First-principles data

Al<sub>2</sub>Ru<sub>3</sub>Ti (P-3m1, trigonal), (11-20) surface plane, 8.5 Å thick
functional: DFT (r2SCAN)
avg. NN distance r<sub>NN</sub>: 2.568 angstrom
slab thickness between the outermost nuclei: 6.380 angstrom
shortest nearest-neighbor distance: 2.534 angstrom

Hf<sub>2</sub>Se<sub>6</sub>Ta (R-3, rhombohedral)
functional: v2-sregTM
density of electronic states g(E) within roughly 0.2 eV on either side of the Fermi level: 0.418 states/eV per atom

AlFeH<sub>6</sub>Na (P312, trigonal), neutral Na vacancy (V<sub>Na</sub>), 72-atom host supercell
functional: DFT (PBEsol)
net μ<sub>spin</sub> per cell: 1 μB
highest spin magnetic moment among all atomic sites: 0.124 μB

L10 AuCu (P4/mmm, tetragonal), Si incorporated on the Au sublattice (Si<sub>Au</sub>), 1 out of 16
functional: DFT (PBEsol)
density of electronic states g(E) within roughly 0.4 eV on either side of the Fermi level: 0.303 states/eV per atom

CaSbSr (I4/mmm, tetragonal), (100) surface plane, 9.7 Å thick
functional: DFT (PBEsol)
valence band maximum below the vacuum level: 2.6 eV

Se<sub>5</sub>TeY<sub>5</sub> (C2/m, monoclinic), (100) surface plane, 12.2 Å thick
functional: hybrid DFT (HSE06)
remark: doubtful
work function: 3.1 eV

AlInN<sub>3</sub>Y (P2<sub>1</sub>, monoclinic), neutral Al-on-Y antisite defect (Al<sub>Y</sub>), 36-atom host supercell
functional: hybrid DFT (HSE06)
mean outward NN displacement Δr around the defect: -0.277 angstrom
maximum displacement of a host atom from its unrelaxed position: 0.339 angstrom

Fe<sub>4</sub>RuTi<sub>5</sub> (P4/mmm, tetragonal), Nb incorporated on the Ti sublattice (Nb<sub>Ti</sub>) (site 1 of 3), 1 out of 20
functional: hybrid DFT (HSE06)
ΔE<sub>sub</sub>: 1.0 eV

CuNb<sub>2</sub>O<sub>6</sub> (P-1, triclinic), Ag incorporated on the Cu sublattice (Ag<sub>Cu</sub>), 1 out of 4
functional: hybrid DFT (HSE06)
remark: not the ground state
ΔE<sub>sub</sub>: 1.6 eV

MnNi<sub>3</sub>SeTe<sub>3</sub> (R3m, rhombohedral)
functional: MACE-MPA-0 (machine-learned potential)
bulk modulus B<sub>0</sub>: 40 GPa

Ge<sub>4</sub>PdPt<sub>2</sub> (R-3m, rhombohedral)
functional: r2SCAN+SOC
remark: doubtful: it includes the strain energy of another functional's geometry
formation enthalpy: -0.3 eV/atom

Ag<sub>2</sub>AuSr (R3m, rhombohedral), (11-20) surface plane, 9.3 Å thick
functional: hybrid DFT (HSE06)
work function: 3.6 eV